Calculations on intermetallic CaMg9Pd3 [No. 12] with r2SCAN yield a cell volume per atom of 20.3 Å3/atom.
With r2SCAN, we obtain for LaGa2 [P6/mmm] a ratio of absorption cross-section to particle volume for a small sphere suspended in water at wavelengths of 400 to 700 nm of 14 μm²/μm³ and a ratio of absorption cross-section to particle volume for a small sphere suspended in water at wavelengths of 700 to 1350 nm of 4.6 μm²/μm³.
With r²SCAN+U+rVV10, we obtain for HgVCl3 [P-1] a ⟨V_Bader⟩(Hg) of 34.8 Å³, a ⟨V_Bader⟩(V) of 9.6 Å³ and a ⟨V_Bader⟩(Cl) of 27.1 Å³.
Calculations on calcium squarate [No. 141] with r²SCAN + SOC yield a spin splitting ΔEVB of 0.00 meV, a linear spin-splitting coefficient for holes of 0.00 eV Å, a conduction-electron spin splitting of 0.00 meV and a linear spin-splitting coefficient of the conduction band of 0.00 eV Å.
With r2SCAN, we obtain for intermetallic Cu4Au4Sn [No. 87] a g(EF) of 0.32 per eV per atom.
With r2SCAN, we obtain for intermetallic Sc4ZnGaAl2 [No. 166] an imaginary part of the interband dielectric function at 3 eV of 15 and an imaginary part of the interband dielectric function at 5 eV of 6.5.
Calculations on intermetallic Y2MgRu [No. 62] with r2SCAN yield a cell volume per atom of 25.5 Å3/atom.
With r2SCAN, we obtain for gold indium oxide (AuIn3O6) [No. 2] an energy separation between the two highest valence bands of 0.16 eV.